sulfospurrite (Ca₅Si₂O₁₂S) was studied in r²SCAN, where its shear modulus equals 41 GPa and its Young's modulus equals 104 GPa.
V3Te2 [I4/mmm] was studied in r2SCAN+rVV10, where its volume equals 19.8 Å³ per atom.
TaNaO₃ [#12] was studied in r2SCAN+U, where its density equals 6.03 g/cm³. Measurements on TaNaO3 (Pnma) find a density of 7.127 g/cm³ (single crystal).
The (001) surface plane of BiYTe [#129] was studied in r2SCAN+rVV10, where its work function equals 5.39 eV.
Within Boltzmann equation in PET-OMat, on a structure that the potential relaxed and DFT didn't, MnMgTe₂ [#122] (temperature: 300) is found to have a mean lattice thermal conductivity at 300 K by the Boltzmann equation in a learned potential of 10.46 W/(m K), a lattice thermal conductivity in its best direction at 300 K by the Boltzmann equation in a learned potential of 10.52 W/(m K), a lattice thermal conductivity in its worst direction at 300 K by the Boltzmann equation in a learned potential of 10.43 W/(m K), a ratio of the best direction's lattice thermal conductivity to the worst's at 300 K by the Boltzmann equation in a learned potential of 1.01, a mean lattice thermal conductivity with one isotope of each element at 300 K by the Boltzmann equation in a learned potential of 10.72 W/(m K) and a mean width of the phonons, as a share of their frequency, at 300 K by the Boltzmann equation in a learned potential of 1.16 %.
The (001) surface plane of CdCuAgSiSe₄ [#82] was studied in r²SCAN (remark: may be polar), where its surface energy equals 0.96 J/m².
The (101̄1) surface plane of Ca₂K₂Si₂O₇ [#162] was studied in r²SCAN, where its surface energy equals 0.96 J/m².
Within G0W0 from r2SCAN, with spin-orbit coupling where it matters, at 300 K, In₂RaP₂ [#194] is found to have a density-of-states mass of the holes by G0W0 of 0.21 mₑ.